Simulation summary

The (010) surface of MoIn3Al8Sb12 (space group P1) was studied in r²SCAN+rVV10, where its surface energy equals 0.77 J/m². Within DFT-r2SCAN, the (110) surface of Cu2ZnSiTe4 (space group I-4) is found to have a surface energy of 0.49 J/m². ScZr2Bi (space group No. 82) was studied in r²SCAN+rVV10, where its density equals 7.53 g/cm³, its energy above competing phases equals 66 meV/atom, its cohesive energy equals 5.08 eV/atom and its states at Fermi level equals 0.83 per eV per atom. Within r²SCAN+rVV10, the (30-2) CdIn4Sb4Se surface (space group No. 8) is found to have a semilocal ionisation energy of 4.82 eV and a semilocal electron affinity of 4.44 eV. Cr3Si-type V3Ni was studied in DFT-r2SCAN, where its volume equals 12.5 Å³ per atom. HfIrGe (space group No. 62) was studied in DFT-r2SCAN, where its magnetic moment equals 0.00 μB per atom. Within DFT-r2SCAN, the (110) wolframite-type ScTaO4 surface is found to have a surface energy of 1.36 J/m². YScFe4 (space group No. 216) was studied in DFT-r2SCAN, where its energy of the cheapest swap of two unlike atoms equals -0.10 eV. Within DFT-r2SCAN, CuHg2InS4 (space group No. 31) is found to have a density of 6.24 g/cm³, an energy above competing phases of 15 meV/atom, a cohesive energy of 2.80 eV/atom and a states at Fermi level of 0.00 per eV per atom. V12Ga3C8 (space group No. 193) was studied in DFT-r2SCAN, where its magnetic moment equals 0.00 μB per atom. Lu2Zr2O7 (space group C2/m) (gap: HSE06) was studied in the Bethe-Salpeter equation (on r²SCAN's bands), where its binding energy of the lowest singlet exciton by the Bethe-Salpeter equation equals 0.722 eV, its height of the first bright exciton above the lowest singlet equals 0.000 meV, its separation of the lowest singlet from the first that isn't dark equals 0.000 meV and its height of the lowest singlet exciton above the lowest triplet equals 117.7 meV. Ag2HgGeTe2S2 (space group No. 5) was studied in the study of doping limits (r²SCAN+rVV10, against HSE06's band edges), where its n-type doping limit below the conduction-band bottom equals 0.115 eV. Within DFT-r2SCAN, the helium interstitial (He_i) in zircon-type ZrSiO4 is found to have a binding energy of one added He atom of -1.72 eV, a volume that one added He atom takes up of 2.5 Å³ and a change of the cell's net moment with one He atom added of 0.00 μB. Within r²SCAN+rVV10, Na3VO4 (space group Pmn21) is found to have a formation energy of -2.38 eV per atom. Experimentally, Na3VO4 (phase not stated) has a formation enthalpy of -1763.5 kJ/mol (298 K). Within DFT-PBEsol, orthorhombic perovskite SrZrO3 (space group No. 62) is found to have a formation energy of -3.38 eV per atom. In experiments on it, the formation enthalpy is -1767.3 kJ/mol, or -3.6634 eV/atom (298 K). Tl2SnCl4F2 (space group C2/m) was studied in HSE06+D3, where its theoretical least direct gap equals 4.96 eV, its theoretical band gap with spin-orbit coupling equals 4.77 eV, its density equals 4.79 g/cm³ and its energy above competing phases equals 26 meV/atom.